- hydroxylated (101) face of α-cristobalite SiO₂ with 4.9 OH nm⁻² present as single silanols, band of the bend of OH bonded to La and Si (the 2nd highest in wavenumber of 3 such; one mode per cell) at the reacting site before the step La-O-H* + Hf(NMe2)4 → La-O-Hf(NMe2)3* + HNMe2 (earlier: LaCp3 binds at O-H and loses Cp as CpH, then H2O replaces the grafted group's Cp with OH, releasing CpH (twice)), 1.6 nm² surface cell: r²SCAN+rVV10 (remark: such values missed their lab check in r2SCAN+rVV10; other bonds also changed, which the equation doesn't show) harmonic normal-mode frequency 973 1/cm